Calculated properties

Task: estimate the DFT-r2SCAN result for Na3UPu2S6 (C2/m).
Answer: magnetisation μ0M 0.53 T

Q: What does DFT-r2SCAN give for the 119Sn Mössbauer spectrum of Ca2Pd3CuSn4 (P-4m2)?
A: The average isomer shift relative to CaSnO3 or SnO2 is 1.80 mm/s.

Q: What does r2SCAN+U give for huntite-type GdFe3(BO3)4?
A: The in-plane (ab) electron effective mass is 31 m_e and the effective mass of electrons along the crystallographic c axis is 36 m_e.

Q: What does r2SCAN shifted to the HSE06 gap give for BaCu2Ge2O7 (Pnma)?
A: The lowest photon energy with direct absorption coefficient α_dir ≥ 1 μm⁻¹ is 4.12 eV, the calculated onset energy in excess of the band gap Eg is 0.01 eV, the lowest photon energy with direct absorption coefficient α_dir ≥ 10 μm⁻¹ is 4.14 eV, the absorption coefficient at 589 nm from direct transitions is 0.00 per μm and the η_max of an ideal 0.5 μm thick solar cell (direct transitions only) is 0.0 %.

Task: estimate the DFT-r2SCAN result for Ca2IrGa3 (P6_3/mmc) (remark: metallic, and in good metals electrons carry most of the heat).
Answer: ratio of bulk modulus to shear modulus 1.46, longitudinal sound velocity 4.78 km s⁻¹, transverse sound velocity 2.86 km s⁻¹, mean sound speed 3.16 km s⁻¹, θD 354 K and glass limit of κ_lat 0.82 W/m·K

Task: estimate the DFT-r2SCAN result for RuPt2 (Immm).
Answer: avg. Bader charge (Ru) 0.46 e and avg. Bader charge (Pt) -0.23 e

Task: estimate the DFT-r2SCAN result for Sr3Mg2Ga9 (Immm).
Answer: CIE 1976 lightness 82, CIE a* 0.00, CIELAB b* (+ yellow, − blue) -3 and chroma (C*ab) 3

Task: estimate the DFT-r2SCAN result for Au9InSn2 (P-1).
Answer: Au–Sn nearest-neighbor distance 2.76 Å, Au–In nearest-neighbor distance 2.79 Å and dNN(Au–Au) 2.82 Å

Task: estimate the DFT-r2SCAN result for NbPdSi (Pnma).
Answer: avg. Bader charge (Nb) 1.14 e, avg. Bader charge (Pd) -0.93 e and avg. Bader charge (Si) -0.21 e

Q: What does r2SCAN shifted to the HSE06 gap give for Sr2CaTi3O9 (Pm)?
A: The lowest photon energy with direct absorption coefficient α_dir ≥ 1 μm⁻¹ is 4.03 eV, the calculated onset energy in excess of the band gap Eg is 0.33 eV, the lowest photon energy with direct absorption coefficient α_dir ≥ 10 μm⁻¹ is 4.31 eV, the absorption coefficient at 589 nm from direct transitions is 0.00 per μm and the η_max of an ideal 0.5 μm thick solar cell (direct transitions only) is 0.1 %.

Q: What does DFT-r2SCAN give for LaRhIn5 (P4/mmm)?
A: The R(450 nm) is 58 %, the R(550 nm) is 62 %, the R(633 nm) is 61 % and the R(650 nm) is 61 %.

Q: What does DFT-r2SCAN give for HfTa5Nb6 (Immm)?
A: The volume-normalized absorption cross section of a small nanosphere in water (400–700 nm) is 17 μm²/μm³ and the volume-normalized absorption cross section of a small nanosphere in water (700–1350 nm) is 3.5 μm²/μm³.